Calculated properties

Ir [Fm-3m, No. 225], randomly distributed Rh_Ir substitutional defects, c = 5.8/100 per lattice site | r²SCAN on PBEsol geometries | density of states at the Fermi level: 0.85 states/(eV atom)
amorphous SiO2 with 4.1 OH/nm², band of the Si-O stretch of OH bonded to Si (3 modes per cell) at the reacting site before the step O-H* + O-Hf(OH)3* → (O)2Hf(OH)2* + H2O (earlier: HfCl4 binds at O-H and loses Cl as HCl, then H2O replaces the grafted group's Cl with OH, releasing HCl (three times)), simulation cell of 1.5 nm² | rev-vdW-DF2 (remark: not checked against measurements; one small patch, and a learned potential made the glass) | infrared intensity (per cell, field normal to the surface): 62 km/mol
In-Ga-Zn oxide (amorphous, 2:1:2 metal atomic ratio), O atom (bonded to 2 In, 1 Ga and 1 Zn; 2.60 Å from the defect) at an O vacancy with one H 2.3 Å away (charge -1; as H on metal; the missing O was bonded to 2 In and 1 Zn; the metals nearest to the vacant site are In at 1.6 Å, In at 1.8 Å, Zn at 2.3 Å, Zn at 2.8 Å and Zn at 3.3 Å) | r2SCAN (remark: not checked against measurements; a learned potential made the glass; metals trap two of the electrons, and in HSE06 such forms are almost never as stable as charge +1; without the cell's charged background, about 0.2 eV higher per unit of positive charge; with the core hole its sign may differ) | initial-state O 1s binding-energy shift (relative to its element's mean in the defect-free film): 0.30 eV | initial-state O 1s binding-energy shift (relative to the same atom without the defect): -0.03 eV
AbC AcB-stacked SnSSe on HfSe2, with SnSSe ordered Se-Sn-S from the bottom, stacking notation starts at the bottom, capitals mark anions, common in-plane lattice imposed on the layers | optB86b-vdW (remark: not checked against measurements; sensitive to the choice of valence shells) | interlayer spacing between the facing atomic planes: 3.049 Å
interstitial Be solute atom in organically modified silicate glass (SiCOH) with two methyl groups to every three Si, charge state q = 0, arithmetic mean over cells | HSE06 on r²SCAN geometries (remark: not checked against measurements; the glass is a bond-switching model; charge or spin leaves the guest in some cells; a lower path may be missing) | barrier to migrate 10 Å from its lowest site: 3.42 eV
hydroxyl-covered (0001) face of alpha-Al2O3 bearing 15.3 bridged OH groups per square nanometre, Al atom (in AlBr; bonded to Br, and to 3 O of the surface) of the adsorbed product of the step O-H* + O-AlBr2* → (O)2AlBr* + HBr (earlier: AlBr3 monomer binds at O-H and loses Br as HBr), surface coverage 0.73 nm⁻² | r²SCAN ΔSCF on r²SCAN+rVV10 geometries (remark: not checked against measurements; the product may have lower forms) | core-level Al 2p3/2 binding-energy shift (relative to Al bonded to 3 Br in gaseous AlBr3): -4.39 eV | initial-state part of the Al 2p3/2 shift (relative to Al bonded to 3 Br in gaseous AlBr3): -3.95 eV | final-state (screening) part of the Al 2p3/2 shift (relative to Al bonded to 3 Br in gaseous AlBr3): -0.44 eV
surface obtained by adding 3.4 HCl units per nm² to clean Si(100) with p(2×2) dimer buckling, recoil ejection of H from the surface, individual trajectory of hydrogen recoiling perpendicularly outward from 0.52 Å below the slab's highest atom, initial kinetic energy 3.722 eV, 1 H–Si bond to the surface, 0 K, 1.18 nm² cell | r²SCAN molecular dynamics | magnetic moment within the H's atomic spheres (at 2.13 fs): 0.00 μB | magnetic moment within the H's atomic spheres (at 4.94 fs): 0.00 μB | magnetic moment within the H's atomic spheres (at 9.17 fs): 0.33 μB | magnetic moment within the H's atomic spheres (at 15.22 fs): 0.36 μB
quartz-type GeO2, Y-F pair (Y_Ge–F_O), charge -1, spin 1/2, about C1 symmetry, nucleus: F with 1 Y at 2.16 Å and 1 Ge at 2.17 Å, part of the defect, 2.17 Å from the atom with the most spin | r²SCAN on HSE06 geometries (remark: this charge is never the stable one) | net spin on the atom (in its Voronoi cell): 0.128 electrons
ferroelectric orthorhombic HfO2, O-Si pair (O_i–Si_Hf), charge +2, at a 3-fold site of O, C1 symmetry, local vibrational mode: the 3rd highest of 4 | RPBE at r²SCAN's lattice (remark: its lab check passed, but had no case like this) | harmonic wavenumber: 848 cm-1
wurtzite AlN, Fe replacing Al, charge -1, spin 2, about Cs symmetry, nucleus: Al with 4 N at 1.84 to 1.91 Å, 3.13 Å from the atom with the most spin, mean of 2 alike | HSE06 (remark: the isotropic part lacks core polarization) | principal ²⁷Al hyperfine value (smallest in size): 0.80 MHz | principal ²⁷Al hyperfine value (middle in size): 1.09 MHz | principal ²⁷Al hyperfine value (largest in size): 2.73 MHz
beta-Ga2O3, H-Ca pair (H_i–Ca_Ga), 6-coordinate Ga site, mean Ga–O bond length 2.00 Å, spin-only moments 1 μB (charge +1) and 0 μB (charge 0) | HSE06 | mass-weighted displacement ΔQ between the charge states (+1/0): 2.77 amu^½ Å | largest displacement of an atom between the charge states (+1/0): 0.22 Å
reaction Ru(C2H5)Cp(CO)2* → Ru(C2H5)(CO)2* + (Cp)* on Ru(10-15) precovered with 8.9 NH per nm², A = 1.69 nm² | RPBE//rev-vdW-DF2 (remark: the barrier may be too high, as the path starts above the reactants' lowest state; only an estimate, as no saddle converged; the reactant is unbound in this method, so this means little) | activation barrier from the adsorbed reactant: 1.95 eV
TiSi2 [Cmcm, No. 63], Au interstitial migration, a < c < b | r2SCAN | magnetic moment of Au (at the transition state): 0 μB | relaxation volume (at the transition state): 29.9 Å³ | shortest Au-Si distance (at the transition state): 2.25 Å | shortest Au-Ti distance (at the transition state): 2.63 Å
MoBr4/SiCl4/H2 thermal ALD of MoSi2 on Mo/Si-terminated tetragonal MoSi2(110), doses: 10 Pa for 2 s then 100 Pa for 10 s then 100 Pa for 10 s, with 5 s purges | a mean-field microkinetic model on r²SCAN+rVV10//rev-vdW-DF2 (worse than guessing on published processes) (remark: this model missed its lab check; growth from the precursor alone may be false; no growth of MoSi2; that may be false, as this functional puts deposition too far uphill; not yet steady) | net Mo growth per cycle (200 °C): 0.13 atoms/nm² | net Si growth per cycle (200 °C): 0.075 atoms/nm²
amorphous InGaZnO4 with 6.9 OH/nm², band of the symmetric C-H stretch of CH3 bonded to C (3 modes per cell) at the reacting site before the step O-H* + O-SiH2(NHtBu)* → (O)2SiH2* + tBuNH2 (earlier: SiH2(NHtBu)2 binds at O-H and loses NHtBu as tBuNH2), simulation cell of 1.2 nm² | PBEsol (remark: not checked against measurements; one small patch, and a learned potential made the glass; rough, from few k-points) | infrared intensity (per cell, summed over both in-plane directions): 53 km/mol
a Ga vacancy near the interface of Al2O3 on Ga-terminated GaAs(001), 9.0 Å into the GaAs from interface 2, the lower cation-terminated (001) face of GaAs against Al2O3, at a site bonded to 4 As | HSE06 (remark: one site in one model; this method missed its lab check) | isotropic As-75 hyperfine coupling of the atom with the most spin (charge state -2): 413.5 MHz
F ligand loss on Al/Ru-terminated RuAl(110) (Al(N(CH3)2)F2* → Al(N(CH3)2)F* + F*) | rev-vdW-DF2 (remark: this method missed its lab check) | activation barrier from the adsorbed reactant: 0.79 eV | energy of the transition state relative to the gas-phase reactant: -1.54 eV
clean Pd(111), Si atom (in C6H18N3Si; bonded to 3 N, and to 2 Pd of the surface) of reacted SiH(NMe2)3 (split into C6H18N3Si (on Pd) and H (on Pd)), surface coverage 0.95 nm⁻² | r²SCAN+rVV10 (remark: other products may be lower) | shortest bond length Si-N: 1.73 Å | longest bond length Si-N: 1.82 Å | shortest bond length Si-Pd (to the surface): 2.31 Å | longest bond length Si-Pd (to the surface): 2.61 Å | height above the adsorbate-free surface's top heavy atom: 2.1 Å
rupture of the Ti–O linkage of Ti(OH)3–OSi(OH)3 (a molecular model of titanium silicate) on reaction with HCl in water, with 3 extra waters treated explicitly, 1 mol L⁻¹ preassembled etchant, metal first coordinates the incoming group | PBE0-D3(BJ)/SMD//B3LYP-D4 (remark: this method missed its lab check; the vibrations don't confirm a saddle; includes the metal's uptake of water; the metal may hold too few waters; forms with a further bridge, which can be much lower, were left out) | Gibbs energy of the third transition state relative to the separated reactants (Ti-O breaks, 25 °C): 11.7 kJ/mol
dissociation of adsorbed Ti(CH3)Cl3 into adsorbed Ti(CH3)Cl2 and Cl on the H-covered, Al-terminated Al3Ti(110) surface (17.1 H nm⁻²), A = 1.4 nm² | harmonic transition-state theory on optB88-vdW//rev-vdW-DF2 (remark: the same calculation in rev-vdW-DF2 missed its lab check on clean surfaces' barriers; the search may have missed a lower arrangement of the layer; any barrier to entering the layer is left out; may be too fast, as any rise to the separated fragments isn't counted) | log10 of the reaction probability per collision from the gas (300 °C, if the layer doesn't block it): 0.0
amorphous In-Ga-Zn oxide (In:Ga:Zn = 3:2:1), O atom (bonded to 3 In; 3.20 Å from the defect) at an O vacancy (charge 0; the missing O was bonded to 2 In and 2 Ga; nearest metals Ga at 1.7 Å, Ga at 1.8 Å, In at 2.0 Å, In at 2.4 Å and In at 3.5 Å) | r2SCAN (remark: such values missed their lab check; a learned potential made the glass; includes a lasting rearrangement of the glass) | quadrupole coupling C_Q of ¹⁷O: 6.13 MHz | field-gradient asymmetry η: 0.20
polar orthorhombic Hf0.25Zr0.75O2 (space group 29) with cation-site Gd at 6.25% and compensating O vacancies on 1.56% of the O sublattice, no applied stress, random alloy modelled by one Zr23Hf7Gd2O63 SQS, single-domain, axis convention: 1 the longest axis, 3 parallel to P on the fluorite-referenced branch | HSE06 (remark: not checked against measurements) | elastic constant C11: 337 GPa | elastic constant C22: 386 GPa | elastic constant C33: 384 GPa | elastic constant C23: 126 GPa | elastic constant C13: 102 GPa | elastic constant C12: 132 GPa
an extra B atom in amorphous W36Si14N50, relaxed from the largest voids, mean over sites | RPBE on r²SCAN geometries (remark: not checked against measurements; a learned potential made the glass; the glass settled further at some sites) | solution energy (against bulk B): -0.49 eV
ZrO2:(Y,H) in the polar Pca2₁ phase, 6.25% cation-site Y and 3.12% anion-site H, stress-free, Zr30Y2O62H2 SQS supercell, one configuration | HSE06 on r²SCAN+rVV10 geometries (remark: not checked against measurements) | calculated band gap (counting any defect levels): 5.45 eV
Co [Fm-3m, No. 225], Br interstitial migration, ferromagnetic, path in which Br displaces a lattice Co atom and takes its site | RPBE (remark: not checked against measurements; the small cell strains the interstitial, raising its energy; the small cell strains the saddle, raising its energy) | migration barrier for diffusion in three dimensions (without zero-point energy): 0.69 eV | migration barrier for diffusion in three dimensions (with zero-point energy): 0.66 eV
Zn segregant at the Σ11 (332)[1-10] STGB in fcc Cu, 1.20 nm² per solute atom | RPBE (remark: only its sign in r2SCAN was checked against measurements) | Rice-Wang change in the work of separation per solute atom (negative if embrittling) (solute left where the cleavage finds it): -0.08 eV
the reaction SiH2Cl2* → SiHCl2* + H* on Si-terminated Mo3Si(110) precovered with 7.4 Br per nm², 1.35 nm² cell | RPBE//rev-vdW-DF2 (remark: the saddle has no imaginary mode on a rigid slab; the layer rearranges into a higher form than its reference, and a lower one may exist) | energy of the transition state relative to the gas-phase reactant: 2.37 eV
InAlP2 [P-4m2], Na on In's site | HSE06 (remark: not converged with the cell's size; a charge may not be stable) | transition level above valence band (+1/0): 0.36 eV | transition level below conduction band (+1/0): 1.91 eV
aqueous conversion of [Co(C6H5N3)(OH)(H2O)4]²⁺ (octahedral, singlet, ligand bound by 1 ring N, protonated at ring N) to [Co(C6H4N3)(H2O)5]²⁺ (octahedral, quintet, ligand bound by 1 ring N), balanced by liquid water; ligand, in any protonation state: benzotriazole | LC-ωPBE-D3(BJ)/SMD//B3LYP-D4 with no outer waters (remark: not checked against measurements) | standard Gibbs energy change at 25 °C: -4.0 kJ/mol
SiOₓ glass (x = 1.75, simulated as Si40O70), one NH3 molecule, at one cell's bottleneck, in a ring of 7 Si and 7 O atoms, centred 1.78 Å from the nearest atom of the undisturbed glass, closest contact N to Si 1.93 Å | rev-vdW-DF2 on r²SCAN+rVV10 geometries (remark: not checked against measurements; the glass is a bond-switching model) | barrier to permeation (highest point of the easiest path through the glass, relative to the free gas): 0.54 eV | barrier to diffusion (highest point of the easiest path through the glass, relative to the lowest site): 1.16 eV
4H-SiC, F-Cl pair (F_i–Cl_C), 4H polytype, charge +1, spin 1/2, on the hexagonal site of C, about C1 symmetry, nucleus: Cl with 4 Si at 2.06 to 2.55 Å and 1 F at 2.18 Å, part of the defect, 2.55 Å from the atom with the most spin | DD-PBE0 on HSE06 geometries | quadrupole coupling eQVzz/h of ³⁵Cl: -16.9 MHz | net spin on the atom (in its Voronoi cell): 0.023 electrons
clean TiN(100) surface after uptake of 16.8 S atoms/nm², removal of one surface atom as Ti(g), cell area 0.71 nm² | rev-vdW-DF2//r²SCAN+rVV10 (remark: not checked against measurements; a rebuilt layer, which a real surface needn't reach; an upper bound; the slab may be too thin) | removal energy (at the easiest site found, with any ligands taken from the surface): 10.90 eV